crystal & space group & case & functional & result \\
\hline
AuAl & Pnma & (010) surface, 7.0 Å film & r²SCAN & mean nearest-neighbor separation 2.523 Å; film thickness measured between the outermost atomic centers 5.052 Å; separation of the closest pair of atoms 2.509 Å \\
Pb$_5$S$_3$Te$_2$ & No. 166 & (010) surface, film 6.5 angstroms in thickness & r²SCAN & mean nearest-neighbor separation 2.836 Å; film thickness measured between the outermost atomic centers 4.634 Å; separation of the closest pair of atoms 2.590 Å \\
Cs2LiCrBr6 & P-3m1 & (10-10) surface, 12.9 Å film & r²SCAN & mean nearest-neighbor separation 2.771 Å; film thickness measured between the outermost atomic centers 10.68 Å; separation of the closest pair of atoms 2.515 Å \\
CsS$_3$V & - & (100) slab, film thickness ~10 Å, plane indexed on the ordered lattice, Se replacing the outermost S atoms & GGA-PBEsol & mean nearest-neighbor separation 2.417 Å; out-of-plane distance between the outermost atoms 9.134 Å; minimum distance d$_{min}$ from a substitution site to any atom in the rest of the slab 2.237 Å \\
BiNa$_3$Sb$_2$Sr$_3$ & - & (10-10) slab, film thickness ~14 Å, plane indexed on the ordered lattice, Ba replacing the outermost Sr atoms & GGA-PBEsol & mean nearest-neighbor separation 3.182 Å; out-of-plane distance between the outermost atoms 13.18 Å; minimum distance d$_{min}$ from a substitution site to any atom in the rest of the slab 3.235 Å \\
BaCd$_2$Ge$_2$Li$_2$ & No. 166 & (10-11) surface, film 7.8 angstroms in thickness & r²SCAN & mean nearest-neighbor separation 2.764 Å; film thickness measured between the outermost atomic centers 7.647 Å; separation of the closest pair of atoms 2.558 Å \\
CeClTe & No. 129 & (100) surface, film 4.4 angstroms in thickness & GGA-PBEsol & mean nearest-neighbor separation 2.963 Å; film thickness measured between the outermost atomic centers 3.372 Å; separation of the closest pair of atoms 2.907 Å \\
BS$_5$Y$_6$ & No. 12 & (010) surface, film 11.6 angstroms in thickness & r²SCAN & mean nearest-neighbor separation 2.638 Å; film thickness measured between the outermost atomic centers 9.867 Å; separation of the closest pair of atoms 2.458 Å \\
Ba$_5$CaMg$_4$ & No. 123 & (101) surface, film 12.6 angstroms in thickness & r²SCAN & mean nearest-neighbor separation 3.722 Å; film thickness measured between the outermost atomic centers 12.12 Å; separation of the closest pair of atoms 3.317 Å \\
AuLaO & No. 129 & (101) surface, film 3.5 angstroms in thickness & HSE & mean nearest-neighbor separation 2.429 Å; film thickness measured between the outermost atomic centers 1.996 Å; separation of the closest pair of atoms 2.235 Å \\
Al$_4$CuNi$_2$Pt & No. 99 & (110) surface, film 4.1 angstroms in thickness & r²SCAN & mean nearest-neighbor separation 2.469 Å; film thickness measured between the outermost atomic centers 2.249 Å; separation of the closest pair of atoms 2.405 Å \\
CaSn2Br6 & C2/m & sheet, 2 layers & rVV10 & mean nearest-neighbor separation 2.953 Å; out-of-plane distance between the outermost atoms 9.691 Å; average interlayer spacing 6.218 Å \\
Au$_2$EuGe$_2$ & No. 139 & (100) surface, film 8.8 angstroms in thickness & GGA-PBEsol & mean nearest-neighbor separation 2.679 Å; film thickness measured between the outermost atomic centers 7.083 Å; separation of the closest pair of atoms 2.499 Å \\
Al$_2$NiPd$_3$Zr$_2$ & No. 156 & (11-20) surface, film 6.3 angstroms in thickness & r²SCAN & mean nearest-neighbor separation 2.544 Å; film thickness measured between the outermost atomic centers 4.305 Å; separation of the closest pair of atoms 2.408 Å \\
AlBiS$_2$ & No. 166 & (11-20) surface, film 7.0 angstroms in thickness & r²SCAN & mean nearest-neighbor separation 2.412 Å; film thickness measured between the outermost atomic centers 6.206 Å; separation of the closest pair of atoms 2.259 Å \\
rhombohedral IKO$_3$ & - & (11-20) surface, film 12.3 angstroms in thickness & r²SCAN & mean nearest-neighbor separation 2.000 Å; film thickness measured between the outermost atomic centers 11.07 Å; separation of the closest pair of atoms 1.799 Å \\
BiIn$_2$Ni$_2$ & No. 156 & (11-20) surface, film 8.8 angstroms in thickness & GGA-PBEsol & mean nearest-neighbor separation 2.579 Å; film thickness measured between the outermost atomic centers 8.445 Å; separation of the closest pair of atoms 2.494 Å \\
BCoNi$_2$ & No. 63 & (110) surface, film 5.2 angstroms in thickness & GGA-PBEsol & mean nearest-neighbor separation 1.954 Å; film thickness measured between the outermost atomic centers 4.266 Å; separation of the closest pair of atoms 1.920 Å \\
BeHgS$_2$ & No. 31 & (010) surface, film 22.9 angstroms in thickness & HSE & mean nearest-neighbor separation 2.194 Å; film thickness measured between the outermost atomic centers 21.08 Å; separation of the closest pair of atoms 2.063 Å \\
CoCuSn$_4$ & No. 166 & (11-20) surface, film 8.8 angstroms in thickness & r²SCAN & mean nearest-neighbor separation 2.611 Å; film thickness measured between the outermost atomic centers 6.791 Å; separation of the closest pair of atoms 2.508 Å \\
B2 TcV & - & (110) surface, film 4.2 angstroms in thickness & r²SCAN & mean nearest-neighbor separation 2.437 Å; film thickness measured between the outermost atomic centers 1.942 Å; separation of the closest pair of atoms 2.437 Å \\
MnP-type ZrTe & Pnma & (110) surface, 8.3 Å film & r²SCAN & mean nearest-neighbor separation 2.841 Å; film thickness measured between the outermost atomic centers 8.418 Å; separation of the closest pair of atoms 2.764 Å \\
AuBi & - & (110) film, about 10 Å thick, with Cu for the outermost Au & GGA-PBEsol & mean nearest-neighbor separation 2.761 Å; out-of-plane distance between the outermost atoms 7.817 Å; minimum distance d$_{min}$ from a substitution site to any atom in the rest of the slab 2.677 Å \\
Pd2Au6Al & C2/m & (110) surface, 5.8 Å film & GGA-PBEsol & mean nearest-neighbor separation 2.560 Å; film thickness measured between the outermost atomic centers 4.804 Å; separation of the closest pair of atoms 2.434 Å \\
Pb$_3$SeTe$_2$ & No. 59 & (100) surface, film 6.7 angstroms in thickness & r²SCAN & mean nearest-neighbor separation 3.074 Å; film thickness measured between the outermost atomic centers 4.620 Å; separation of the closest pair of atoms 2.941 Å \\
MnAl4 & I4/m & (110) surface, 4.4 Å film & GGA-PBEsol & mean nearest-neighbor separation 2.593 Å; film thickness measured between the outermost atomic centers 3.262 Å; separation of the closest pair of atoms 2.562 Å \\
InRu$_2$Ta & No. 123 & (110) surface, film 9.0 angstroms in thickness & r²SCAN & mean nearest-neighbor separation 2.638 Å; film thickness measured between the outermost atomic centers 7.398 Å; separation of the closest pair of atoms 2.560 Å \\
AlAs$_3$In$_2$ & No. 186 & (10-10) surface, film 3.6 angstroms in thickness & HSE & mean nearest-neighbor separation 2.504 Å; film thickness measured between the outermost atomic centers 2.236 Å; separation of the closest pair of atoms 2.404 Å \\
PdNi2 & P-3m1 & (0001) surface, 12.4 Å film & r²SCAN & mean nearest-neighbor separation 2.492 Å; film thickness measured between the outermost atomic centers 10.02 Å; separation of the closest pair of atoms 2.440 Å \\
Rh$_2$Sn$_2$Sr & No. 139 & (101) surface, film 4.1 angstroms in thickness & r²SCAN & mean nearest-neighbor separation 2.758 Å; film thickness measured between the outermost atomic centers 3.773 Å; separation of the closest pair of atoms 2.572 Å \\
AlGaN$_2$ & No. 33 & (010) surface, film 15.7 angstroms in thickness & r²SCAN & mean nearest-neighbor separation 1.874 Å; film thickness measured between the outermost atomic centers 14.21 Å; separation of the closest pair of atoms 1.781 Å \\
Au$_6$HfMg$_5$ & No. 12 & (100) surface, film 13.9 angstroms in thickness & r²SCAN & mean nearest-neighbor separation 2.811 Å; film thickness measured between the outermost atomic centers 11.73 Å; separation of the closest pair of atoms 2.771 Å \\